Calculated properties

When a surface O atom (bonded to H and Hf, and to Si of the adsorbate; donating an H bond to O; 0.1 Å below the adsorbate-free surface's top heavy atom) beside intact adsorbed Si2Cl6 on hydroxylated monoclinic HfO2(-111), with 2.3 terminal OH and 2.3 bridging OH per nm² (coverage 0.76 per nm²) is calculated with r2SCAN ΔSCF on r2SCAN+rVV10 geometries (remark: its lab check passed, but had no case like this; partly dissociated, with a bond stretched by over 18%; at best metastable, as a reacted form is lower), the O 1s binding energy (referenced to the vacuum level of the adsorbate-free surface, calibrated to one measured line) is 536.85 eV, the O 1s CLS relative to the substrate component is 1.65 eV, the initial-state term of ΔEB(O 1s) relative to the substrate line is 0.64 eV and the ΔBE_final(O 1s) vs. substrate peak is 1.01 eV.